{"compound": "α-cristobalite SiO2 (101) with silanol number αOH = 4.9 nm⁻² (single silanols)", "system": "N atom (in C12H31AlN3; bonded to 2 C and Al; accepting an H bond from O) of reacted Al(NEt2)3 (turned into C12H31AlN3 (with H from the slab, on O)), adsorbed at a surface density of 0.61 × 10¹⁴ per cm²", "method": "r2SCAN on r2SCAN+rVV10 geometries", "remark": "other products may be lower", "Bader charge of N (ground state) [e]": -1.45, "Bader charge of N (with the core hole, counting its charge) [e]": -1.28, "adsorbate's gain of Bader electrons with the core hole (which overstates the charge transfer)": 0.13}
{"compound": "β-Si3N4 (0001) with surface densities of 6.0 nm⁻² for NH2 and 6.0 nm⁻² for NH", "system": "surface N atom (bonded to 2 H and 2 Si; donating 2 H bonds to N; 1.4 Å below the adsorbate-free surface's top heavy atom) beside the adsorbed product of the step N-H* + MoCl5 → N-MoCl4* + HCl, adsorbed at a surface density of 0.67 × 10¹⁴ per cm²", "method": "r2SCAN on r2SCAN+rVV10 geometries", "remark": "the product may have lower forms", "Bader charge of N (ground state) [e]": -1.81, "Bader charge of N (with the core hole, counting its charge) [e]": -1.56}
{"compound": "AlN", "system": "(Va_N–B_Al) defect complex, charge -1, atom: N with 1 B at 1.55 Å and 3 Al at 1.90 to 1.94 Å, 1.5 Å from the defect", "method": "DFT-r2SCAN", "Bader charge of N (ground state) [e]": -2.37, "change in the Bader charge of N (from the perfect crystal) [e]": 0.03}
{"compound": "Ru(0001) with a quarter monolayer of atomic oxygen adsorbed at hcp hollows in a (2×2) arrangement", "system": "N atom (bonded to 2 C and Zr, and to Ru of the surface; one of 2 alike) of intact adsorbed Zr(NMe2)4, adsorbed at a surface density of 0.99 × 10¹⁴ per cm²", "method": "r2SCAN on r2SCAN+rVV10 geometries", "Bader charge of N (ground state) [e]": -1.17, "Bader charge of N (with the core hole, counting its charge) [e]": -1.16, "adsorbate's gain of Bader electrons with the core hole (which overstates the charge transfer)": 0.60, "range of the initial-state N 1s shifts over the like atoms (highest less lowest) [eV]": 0.11}